DFT results

We ran PBEsol on rescaled r2SCAN geometries on a free-standing wire, 0.99 nm across and running along [100], of tetragonal NbP (I4₁md, tetragonal) (Nb₈P₈ per period, 16 atoms in total) (remark: not checked against measurements) and found that its energy ΔE above the bulk crystalline phase (T = 0 K) is 0.983 eV atom⁻¹ and its excess energy normalized by the nominal surface area at 0 K is 2.46 J m⁻². When a free-standing wire, 0.57 nm across and running along [111], of cubic Nb (Im3̄m, cubic) (periodic cell containing 4 atoms) is calculated with r2SCAN meta-GGA (remark: not checked against measurements; magnetic here, unlike the bulk, perhaps spuriously), the energy ΔE above the bulk crystalline phase (T = 0 K) is 2.084 eV atom⁻¹ and the excess energy normalized by the nominal surface area at 0 K is 2.60 J m⁻². When a suspended (001)-oriented film, 0.4 nm in thickness, of tetragonal Mo₂N (I4₁/amd, tetragonal) (6-atomic-layer-thick film) is calculated with r2SCAN meta-GGA (remark: not checked against measurements), the energy ΔE above the bulk crystalline phase (T = 0 K) is 0.609 eV atom⁻¹ and the excess energy normalized by the nominal surface area at 0 K is 1.62 J m⁻². When a free-standing wire, 0.43 nm across and running along [100], of cubic CoSi (P2₁3, cubic) (Co₃Si₃ per period, 6 atoms in total) is calculated with PBEsol on rescaled r2SCAN geometries (remark: not checked against measurements; partly reconstructed from the ideal cut), the energy ΔE above the bulk crystalline phase (T = 0 K) is 1.647 eV atom⁻¹ and the excess energy normalized by the nominal surface area at 0 K is 2.68 J m⁻². We ran PBEsol on rescaled r2SCAN geometries on a free-standing 1.12 nm thick (111) film of IrAl (Pm-3m) (13 atomic layers, both faces Al-terminated) (remark: not checked against measurements) and found that its formation energy per atom relative to the bulk compound at 0 K (chemical potential of excess atoms taken from aluminum metal) is 0.230 eV atom⁻¹ and its surface energy per nominal area at 0 K (excess atoms referenced to Al metal) is 1.55 J m⁻². We ran PBEsol on rescaled r2SCAN geometries on a free-standing wire, 0.47 nm across and running along [110], of tetragonal MoSi₂ (I4/mmm, tetragonal) (Mo₂Si₄ per period, 6 atoms in total) (remark: not checked against measurements; partly reconstructed from the ideal cut) and found that its energy ΔE above the bulk crystalline phase (T = 0 K) is 1.666 eV atom⁻¹ and its excess energy normalized by the nominal surface area at 0 K is 2.38 J m⁻². We ran r2SCAN meta-GGA on a free-standing 0.94 nm thick (111) film of Al3Sc (Pm-3m) (4 atomic layers) (remark: not checked against measurements) and found that its energy ΔE above the bulk crystalline phase (T = 0 K) is 0.310 eV atom⁻¹ and its excess energy normalized by the nominal surface area at 0 K is 1.38 J m⁻². We ran RPBE on rescaled r2SCAN geometries on a suspended (0001)-oriented film, 0.85 nm in thickness, of hexagonal Ru (P6₃/mmc, hexagonal) (4-atomic-layer-thick film) (remark: not checked against measurements) and found that its energy ΔE above the bulk crystalline phase (T = 0 K) is 0.490 eV atom⁻¹ and its excess energy normalized by the nominal surface area at 0 K is 2.42 J m⁻². We ran PBEsol on rescaled r2SCAN geometries on a free-standing 0.75 nm diameter [2-1-10] nanowire of TaN (P-6m2) (12 atoms per repeat, as Ta6N6) (remark: not checked against measurements) and found that its energy ΔE above the bulk crystalline phase (T = 0 K) is 1.279 eV atom⁻¹ and its excess energy normalized by the nominal surface area at 0 K is 3.59 J m⁻². When a free-standing wire, 0.96 nm across and running along [111], of cubic AlRu (Pm3̄m, cubic) (Al₁₄Ru₁₄ per period, 28 atoms in total) is calculated with r2SCAN meta-GGA (remark: not checked against measurements; magnetic here, unlike the bulk, perhaps spuriously), the energy ΔE above the bulk crystalline phase (T = 0 K) is 0.928 eV atom⁻¹ and the excess energy normalized by the nominal surface area at 0 K is 2.68 J m⁻². When a free-standing wire, 1.33 nm across and running along [111], of cubic AlRh (Pm3̄m, cubic) (Al₂₇Rh₂₇ per period, 54 atoms in total) is calculated with RPBE on rescaled r2SCAN geometries (remark: not checked against measurements), the energy ΔE above the bulk crystalline phase (T = 0 K) is 0.481 eV atom⁻¹ and the excess energy normalized by the nominal surface area at 0 K is 1.88 J m⁻². When a free-standing wire, 0.43 nm across and running along [110], of cubic ZrN (Fm3̄m, cubic) (Zr₂N₂ per period, 4 atoms in total) is calculated with r2SCAN meta-GGA (remark: not checked against measurements; magnetic here, unlike the bulk, perhaps spuriously), the energy ΔE above the bulk crystalline phase (T = 0 K) is 1.665 eV atom⁻¹ and the excess energy normalized by the nominal surface area at 0 K is 2.41 J m⁻². We ran PBEsol on rescaled r2SCAN geometries on a suspended (111)-oriented film, 0.46 nm in thickness, of cubic Mo (Im3̄m, cubic) (5-atomic-layer-thick film) (remark: not checked against measurements) and found that its energy ΔE above the bulk crystalline phase (T = 0 K) is 1.407 eV atom⁻¹ and its excess energy normalized by the nominal surface area at 0 K is 3.32 J m⁻². We ran r2SCAN meta-GGA on a suspended (010)-oriented film, 0.18 nm in thickness, of orthorhombic PtSi (Pnma, orthorhombic) (1 ML thick) (remark: not checked against measurements; as cut, the layer is separate chains rather than a bonded sheet; partly reconstructed from the ideal cut) and found that its energy ΔE above the bulk crystalline phase (T = 0 K) is 1.750 eV atom⁻¹ and its excess energy normalized by the nominal surface area at 0 K is 1.68 J m⁻². When a free-standing 0.76 nm diameter [110] nanowire of TiAl (P4/mmm) (indices of the four-atom cell, 8 atoms per repeat, as Al4Ti4) is calculated with PBEsol on rescaled r2SCAN geometries (remark: not checked against measurements), the energy ΔE above the bulk crystalline phase (T = 0 K) is 1.154 eV atom⁻¹ and the excess energy normalized by the nominal surface area at 0 K is 2.22 J m⁻². When a suspended (110)-oriented film, 1.2 nm in thickness, of cubic AlCo (Pm3̄m, cubic) (6-atomic-layer-thick film) is calculated with RPBE on rescaled PBEsol geometries (remark: not checked against measurements), the energy ΔE above the bulk crystalline phase (T = 0 K) is 0.239 eV atom⁻¹ and the excess energy normalized by the nominal surface area at 0 K is 1.97 J m⁻². We ran r2SCAN meta-GGA on a free-standing 1.21 nm thick (110) film of NiAl (Pm-3m) (6 atomic layers) (remark: not checked against measurements) and found that its energy ΔE above the bulk crystalline phase (T = 0 K) is 0.215 eV atom⁻¹ and its excess energy normalized by the nominal surface area at 0 K is 1.78 J m⁻². When a free-standing wire, 0.58 nm across and running along [0001], of hexagonal Co (P6₃/mmc, hexagonal) (periodic cell containing 10 atoms) is calculated with DFT (PBEsol) (remark: not checked against measurements), the energy ΔE above the bulk crystalline phase (T = 0 K) is 1.399 eV atom⁻¹ and the excess energy normalized by the nominal surface area at 0 K is 3.13 J m⁻². When a free-standing wire, 1.54 nm across and running along [21̄1̄0], of hexagonal WC (P6̄m2, hexagonal) (W₂₆C₂₆ per period, 52 atoms in total) is calculated with PBEsol on rescaled r2SCAN geometries (remark: not checked against measurements), the energy ΔE above the bulk crystalline phase (T = 0 K) is 0.758 eV atom⁻¹ and the excess energy normalized by the nominal surface area at 0 K is 4.51 J m⁻². When a suspended (111)-oriented film, 4.05 nm in thickness, of cubic Au (Fm3̄m, cubic) (17-atomic-layer-thick film) is calculated with PBEsol on rescaled r2SCAN geometries (remark: not checked against measurements), the energy ΔE above the bulk crystalline phase (T = 0 K) is 0.052 eV atom⁻¹ and the excess energy normalized by the nominal surface area at 0 K is 0.98 J m⁻². When a suspended (110)-oriented film, 0.41 nm in thickness, of cubic Ir (Fm3̄m, cubic) (3-atomic-layer-thick film) is calculated with PBEsol on rescaled r2SCAN geometries (remark: not checked against measurements), the energy ΔE above the bulk crystalline phase (T = 0 K) is 1.433 eV atom⁻¹ and the excess energy normalized by the nominal surface area at 0 K is 3.32 J m⁻². We ran RPBE on rescaled r2SCAN geometries on a suspended (110)-oriented film, 1.24 nm in thickness, of cubic RuSi (Pm3̄m, cubic) (6-atomic-layer-thick film) (remark: not checked against measurements) and found that its energy ΔE above the bulk crystalline phase (T = 0 K) is 0.184 eV atom⁻¹ and its excess energy normalized by the nominal surface area at 0 K is 1.44 J m⁻². When a suspended (100)-oriented film, 5.01 nm in thickness, of cubic Cu (Fm3̄m, cubic) (28-atomic-layer-thick film) is calculated with RPBE on rescaled r2SCAN geometries (remark: not checked against measurements), the energy ΔE above the bulk crystalline phase (T = 0 K) is 0.036 eV atom⁻¹ and the excess energy normalized by the nominal surface area at 0 K is 1.21 J m⁻². We ran PBEsol on rescaled r2SCAN geometries on a free-standing 0.71 nm thick (110) film of Al (Fm-3m) (5 atomic layers) (remark: not checked against measurements) and found that its energy ΔE above the bulk crystalline phase (T = 0 K) is 0.320 eV atom⁻¹ and its excess energy normalized by the nominal surface area at 0 K is 1.12 J m⁻².